First-principles data

| formula | space group | method | remark | ΔEf [eV/atom] |
|---|---|---|---|---|
| AgCu₂C₃N₃S₃ | No. 8 | LAK | doubtful: it includes the strain energy of another functional's geometry | 0.0 |
| Ti4W | I4/m | PBEsol | - | 0.0 |
| Pt2Ge3SeTe4 | Imm2 | HSE06 | - | -0.1 |
| CsNaO2Cl | Cm | SevenNet-0 (machine-learned potential) | doubtful: it relaxed to a cell whose proportions differ from the given one's by over 8% | -1.3 |
| ordered Cd₀.₁₂₅Zn₀.₈₇₅S₀.₅Se₀.₅ | No. 156 | PBEsol | - | -0.7 |
| ordered In₀.₅Ga₀.₅Sb₀.₇₅As₀.₂₅ | No. 156 | OFR2 | - | -0.1 |
| CaGeSe2 | Pm | MACE-MPA-0 (machine-learned potential) | - | -1.1 |
| lanthanum scandium oxide | No. 194 | SevenNet-0 (machine-learned potential) | - | -3.5 |
| BaCaS2O8 | R-3 | HSE06 | doubtful: it includes the strain energy of another functional's geometry | -2.3 |
| Sn₂CdPbSe₄ | No. 12 | HSE06 | doubtful: it includes the strain energy of another functional's geometry | -0.5 |
| LaMg₂S₃ | No. 164 | PBEsol | - | -1.7 |
| MgKSb | No. 129 | SCAN | doubtful: it includes the strain energy of another functional's geometry | -0.7 |
| W₆TaTi | No. 38 | HSE06 | - | 0.0 |
| GaCdRhIr | No. 216 | PBEsol | - | -0.2 |
| Cu₃Zr₃SiGe₂ | No. 189 | HSE06 | - | -0.6 |
| LaB₂C₂ | No. 140 | HSE06 | - | -0.5 |
| SnHfLaNaO₆ | No. 146 | PBEsol | - | -2.7 |
| ReGe | P213 | r2SCAN+SOC | - | 0.2 |
| ordered Si₁.₅Ge₀.₅C | No. 44 | PBEsol | - | 0.1 |
| InGa3P2Bi2 | Amm2 | r2SCAN | - | -0.1 |
| RbGaF4 | P4/mmm | r2SCAN | - | -3.0 |
| indium(II) oxide | No. 139 | HSE06 | doubtful: it includes the strain energy of another functional's geometry | -1.4 |
| KCsSe | No. 166 | MACE-MPA-0 (machine-learned potential) | - | -1.1 |
| AgSn | P2/m | PBEsol | - | 0.0 |